DFT results

Crystal & Case & Method & Remark & Result \\
\hline
transformation of H2O2 plus SiH(OH)2(GeH3) into H2O plus Si(OH)3(GeH3) under aqueous conditions & undissociated solutes at 1 mol L⁻¹ in pure water, no explicit solvent molecules & r2SCAN-D4/SMD//B3LYP-D4 & checked against only a few measurements & ΔG at 25 °C -445.9 kJ mol⁻¹ \\
transformation of HCl plus Ge(OH)(GeH3)3 into H2O plus GeCl(GeH3)3 under aqueous conditions & undissociated solutes at 1 mol L⁻¹ in pure water, no explicit solvent molecules & r2SCAN-D4/SMD//B3LYP-D4 & checked against only a few measurements & ΔG at 25 °C -58.6 kJ mol⁻¹ \\
transformation of H2O2 plus SiH2(OH)(SiH2SiH3) into H2O plus SiH2(OH)(OSiH2SiH3) under aqueous conditions & undissociated solutes at 1 mol L⁻¹ in pure water, no explicit solvent molecules & ωB97M-V/SMD//B3LYP-D4 & checked against only a few measurements & ΔG at 25 °C -523.4 kJ mol⁻¹; electronic energy difference ΔE_el (products minus reactants) -541.1 kJ mol⁻¹ \\
the aqueous reaction H2O + SiH(GeH3)2(SiH3) → Si(OH)(GeH3)2(SiH3) + H2 & undissociated molecules at 1 mol/L in pure water, no explicit solvent & r2SCAN-D4/SMD//B3LYP-D4 & checked against only a few measurements & ΔG at 25 °C -42.1 kJ mol⁻¹ \\
transformation of HF plus Ge(OH)3(SiH3) into GeF(OH)3 plus SiH4 under aqueous conditions & undissociated solutes at 1 mol L⁻¹ in pure water, no explicit solvent molecules & PBE0-D3(BJ)/SMD//B3LYP-D4 & checked against only a few measurements; the continuum hydrates HF too weakly & ΔG at 25 °C -39.1 kJ mol⁻¹ \\
process H2O2 + Hf(OH)3(NHHf(OH)3) → Hf(OH)3(OOH) + Hf(OH)3(NH2) in the aqueous phase & undissociated solutes at 1 mol L⁻¹ in pure water, no explicit solvent molecules & DLPNO-CCSD(T)/CBS//B3LYP-D4 plus ωB97M-V/SMD solvation & checked against only a few measurements & ΔG at 25 °C -73.4 kJ mol⁻¹ \\
transformation of Si(OCH3)(OSiH3)3 plus H2O into Si(OH)(OCH3)(OSiH3)2 plus SiH3(OH) under aqueous conditions & undissociated solutes at 1 mol L⁻¹ in pure water, no explicit solvent molecules & LC-ωPBE-D3(BJ)/SMD//B3LYP-D4 & checked against only a few measurements & ΔG at 25 °C 8.7 kJ mol⁻¹ \\
aqueous-phase reaction of H2SO4 with Si(OH)(OSiH3)3 to form Si(OH)(OSiH3)2(OS(O)2(OH)) and SiH3(OH) & undissociated solutes at 1 mol L⁻¹ in pure water, no explicit solvent molecules & DLPNO-CCSD(T)/CBS//B3LYP-D4 plus ωB97M-V/SMD solvation & checked against only a few measurements & ΔG at 25 °C 23.1 kJ mol⁻¹ \\
the aqueous reaction Si(CH3)3(OSi(OH)3) + HF → SiF(CH3)3 + Si(OH)4 & undissociated molecules at 1 mol/L in pure water, no explicit solvent & LC-ωPBE-D3(BJ)/SMD//B3LYP-D4 & checked against only a few measurements; the continuum hydrates HF too weakly & ΔG at 25 °C -35.2 kJ mol⁻¹ \\
the aqueous reaction H2O2 + GeF3(SnH3) → H2O + GeF3(OSnH3) & undissociated molecules at 1 mol/L in pure water, no explicit solvent & r2SCAN-D4/SMD//B3LYP-D4 & checked against only a few measurements & ΔG at 25 °C -321.5 kJ mol⁻¹ \\
transformation of HF plus Si(OH)2(NH2)(OSiH3) into SiF(OH)2(NH2) plus SiH3(OH) under aqueous conditions & undissociated solutes at 1 mol L⁻¹ in pure water, no explicit solvent molecules & LC-ωPBE-D3(BJ)/SMD//B3LYP-D4 & checked against only a few measurements; the continuum hydrates HF too weakly & ΔG at 25 °C -30.6 kJ mol⁻¹ \\
transformation of Sn(OH)3(OGa(OH)2(H2O)) into Sn(OH)3(OP(O)(OH)2) by aqueous H3PO4 with release of Ga(OH)3(H2O) & undissociated solutes at 1 mol L⁻¹ in pure water, no explicit solvent molecules & r2SCAN-D4/SMD//B3LYP-D4 & checked against only a few measurements & ΔG at 25 °C -2.2 kJ mol⁻¹ \\